DFT results

| Formula | Space group | Functional | Result |
|---|---|---|---|
| Cs2KCmF6 | P-1, no. 2 | r²SCAN | formation energy per atom -3.5 eV atom⁻¹ |
| Ag1 Ba1 Ga1 Zn2 | Imm2, no. 44 | r²SCAN | formation energy per atom -0.3 eV atom⁻¹ |
| LiBa3TcO6 | C2/c | r²SCAN | effective DOS Nv (T = 300 K) 8.2e+19 per cm³; energy separation to the next valence band of the same spin 0.10 eV; energy distance to the opposite-spin VBM 1.62 eV |
| As2 Fr4 O5 | Cm, no. 8 | r2SCAN+rVV10 | closest As–O contact distance 1.73 angstrom; closest Fr–O contact distance 2.97 angstrom |
| Hf3 In1 | I4/mmm, no. 139 | r²SCAN | absorptive part of the interband relative permittivity at 0.5 eV 45; absorptive part of the interband relative permittivity at 0.75 eV 47; absorptive part of the interband relative permittivity at 1 eV 39; absorptive part of the interband relative permittivity at 1.25 eV 31; absorptive part of the interband relative permittivity at 1.5 eV 28; absorptive part of the interband relative permittivity at 2 eV 20 |
| Pt2 Sc1 Sn1 | Cmcm, no. 63 | r²SCAN | orbital-resolved DOS at EF for Sc 3d (eV⁻¹ per Sc atom) 0.30; orbital-resolved DOS at EF for Pt 5d (eV⁻¹ per Pt atom) 0.19; orbital-resolved DOS at EF for Sn 5s (eV⁻¹ per Sn atom) 0.048; orbital-resolved DOS at EF for Sn 5p (eV⁻¹ per Sn atom) 0.31 |
| Au2 La1 Mg2 Sn2 | R-3m, no. 166 | r²SCAN | average Bader charge of La 1.44 e; average Bader charge of Mg 1.58 e; average Bader charge of Au -1.64 e; average Bader charge of Sn -0.65 e |
| B1 In1 Pt3 | R-3m, no. 166 | r²SCAN | boron 2p occupation number per atom 2.4; EF-referenced center of mass of the occupied B 2p partial DOS -5.62 eV |